Simulation summary

DFT-r2SCAN run on CuAl (Pm-3m) finished: states at the Fermi level per eV per atom of its element (Cu 3d) = 0.067, states at the Fermi level per eV per atom of its element (Al 3p) = 0.12
DFT-r2SCAN run on CaAg2ZnGa (Imm2) finished: states at the Fermi level per eV per atom of its element (Ca 3d) = 0.42, states at the Fermi level per eV per atom of its element (Ag 4d) = 0.049, states at the Fermi level per eV per atom of its element (Zn 3d) = 0.009, states at the Fermi level per eV per atom of its element (Ga 4s) = 0.066, states at the Fermi level per eV per atom of its element (Ga 4p) = 0.68
DFT-r2SCAN run on SrAg4Ga2 (Cmmm) finished: states at the Fermi level per eV per atom of its element (Sr 4d) = 0.49, states at the Fermi level per eV per atom of its element (Ag 4d) = 0.057, states at the Fermi level per eV per atom of its element (Ga 4s) = 0.054, states at the Fermi level per eV per atom of its element (Ga 4p) = 0.60
r²SCAN+rVV10 run on La4SnBiO (Cmcm) finished: states at the Fermi level per eV per atom of its element (O 2p) = 0.064
DFT-r2SCAN run on TiNb14Ir (Cmmm) finished: states at the Fermi level per eV per atom of its element (Ti 3d) = 1.70, states at the Fermi level per eV per atom of its element (Nb 4d) = 1.00, states at the Fermi level per eV per atom of its element (Ir 5d) = 0.32
DFT-r2SCAN run on UReC2 (Pnma) finished: states at the Fermi level per eV per atom of its element (U 6d) = 0.11, states at the Fermi level per eV per atom of its element (U 5f) = 1.27, states at the Fermi level per eV per atom of its element (Re 5d) = 0.39, states at the Fermi level per eV per atom of its element (C 2p) = 0.066
DFT-r2SCAN run on LaAu2Ge3 (I4/mmm) finished: states at the Fermi level per eV per atom of its element (La 5d) = 0.45, states at the Fermi level per eV per atom of its element (La 4f) = 0.084, states at the Fermi level per eV per atom of its element (Au 5d) = 0.10, states at the Fermi level per eV per atom of its element (Ge 4s) = 0.051, states at the Fermi level per eV per atom of its element (Ge 4p) = 0.29
DFT-r2SCAN run on BaSrPd (Imma) finished: states at the Fermi level per eV per atom of its element (Ba 5d) = 0.61, states at the Fermi level per eV per atom of its element (Sr 4d) = 0.48, states at the Fermi level per eV per atom of its element (Pd 4d) = 0.034
DFT-r2SCAN run on Cu5Au4Al (P-1) finished: states at the Fermi level per eV per atom of its element (Cu 3d) = 0.10, states at the Fermi level per eV per atom of its element (Au 5d) = 0.094, states at the Fermi level per eV per atom of its element (Al 3p) = 0.48
r²SCAN+rVV10 run on La6Sb3As2Te (C2/m) finished: states at the Fermi level per eV per atom of its element (La 5d) = 0.33, states at the Fermi level per eV per atom of its element (La 4f) = 0.041, states at the Fermi level per eV per atom of its element (Sb 5s) = 0.001, states at the Fermi level per eV per atom of its element (Sb 5p) = 0.062, states at the Fermi level per eV per atom of its element (As 4s) = 0.001, states at the Fermi level per eV per atom of its element (As 4p) = 0.048
DFT-r2SCAN run on La2Ir3Ga (R-3m) finished: states at the Fermi level per eV per atom of its element (La 5d) = 0.33, states at the Fermi level per eV per atom of its element (La 4f) = 0.061, states at the Fermi level per eV per atom of its element (Ir 5d) = 0.31, states at the Fermi level per eV per atom of its element (Ga 4s) = 0.020, states at the Fermi level per eV per atom of its element (Ga 4p) = 0.23
DFT-r2SCAN run on Ti2Mo2C3 (C2/m) finished: states at the Fermi level per eV per atom of its element (Ti 3d) = 0.31, states at the Fermi level per eV per atom of its element (Mo 4d) = 0.72, states at the Fermi level per eV per atom of its element (C 2p) = 0.099